* SnZrGe2O8 in Imm2: DFT (PBEsol) mean electronic dielectric constant ε_∞ 4.834, polarization-averaged long-wavelength refractive index 2.199
* InAlMgSe4 in Imma: r2SCAN meta-GGA mean electronic dielectric constant ε_∞ 6.541, polarization-averaged long-wavelength refractive index 2.558
* AgCNS in C2/c, +3% shear strain between [010] and [100]: GAM mean electronic dielectric constant ε_∞ 4.325, polarization-averaged long-wavelength refractive index 2.080
* Cs4Au2PAs in Amm2: r2SCAN meta-GGA (remark: doubtful) mean electronic dielectric constant ε_∞ 6.307, polarization-averaged long-wavelength refractive index 2.511
* BaTiO3 in C2221: r2SCAN meta-GGA mean electronic dielectric constant ε_∞ 5.173, polarization-averaged long-wavelength refractive index 2.274 [experiment: BaTiO3 (P4mm): electronic permittivity 5.8 (from n squared), refractive index 2.365 (at 546 nm)]
* Ag3SeF in R3: DFT (PBEsol) (remark: doubtful) mean electronic dielectric constant ε_∞ 9.736, polarization-averaged long-wavelength refractive index 3.120
* AgNaF4 in I4/mcm: DFT (PBEsol) mean electronic dielectric constant ε_∞ 2.756, polarization-averaged long-wavelength refractive index 1.660
* SrAs2Se4 in P1: DFT (PBEsol) (remark: doubtful) mean electronic dielectric constant ε_∞ 9.748, polarization-averaged long-wavelength refractive index 3.122
* scheelite WCaO4: AM05 mean electronic dielectric constant ε_∞ 3.830, polarization-averaged long-wavelength refractive index 1.957, birefringence Δn (n_e − n_o) 0.017 [experiment: electronic permittivity 3.65 (scheelite, in the basal plane), refractive index 1.92 (scheelite, at 589 nm, mean index), size of the birefringence 0.016 (scheelite, single crystal, at 589 nm)]
* InKRb2I4 in P2/m: DFT (PBEsol) mean electronic dielectric constant ε_∞ 3.596, polarization-averaged long-wavelength refractive index 1.896
* Na2CsSbSeS3 in Cm: DFT (PBEsol) mean electronic dielectric constant ε_∞ 4.200, polarization-averaged long-wavelength refractive index 2.049
* K4SiCN4 in C2/m: r²SCAN+D4 mean electronic dielectric constant ε_∞ 2.871, polarization-averaged long-wavelength refractive index 1.694